[rev-vdW-DF2//r2SCAN+rVV10] O-covered TiN(111) (1 ML O in the sites the next N layer would occupy), 1/3 of the O carrying H, reaction O-H* + HfCl4 → O-HfCl3* + HCl at a full inhibitor layer of trimethoxy(propyl)silane (bound by Si(nPr)(OMe)3 + H* → SiC5H13O2* + CH4O; 1.8 per nm²), supercell area of 1.62 nm² (remark: not checked against measurements; an unconfirmed saddle): E_TS − E(separated reactants) = 0.37 eV, activation barrier from the adsorbed state = 0.86 eV, ΔE‡ shift of the TS level by the inhibitor (inhibited − uninhibited, best site on each) = 1.25 eV
[HSE06-D3(BJ)//r2SCAN+rVV10] NH2/NH-terminated amorphous Si3N4 (4.3 NH2/nm², 4.3 NH/nm²), reaction N-H* + MoO2Cl2 → N-MoO2Cl* + HCl at a full inhibitor layer of hexafluoroacetylacetone (enol) (bound by Hhfac + NH2* → C5HO2F6* + NH3; 1.7 per nm²), supercell area of 1.16 nm² (remark: not checked against measurements; its edge-sharing tetrahedra may be unusually reactive; one patch of a glass that a learned potential made; the slab has a lower form): E_TS − E(separated reactants) = 0.55 eV, activation barrier from the adsorbed state = 0.99 eV, ΔE_r for forming the adsorbed products from the non-interacting reactants = 0.21 eV, ΔE_rxn (separated reactants → separated products) = 0.39 eV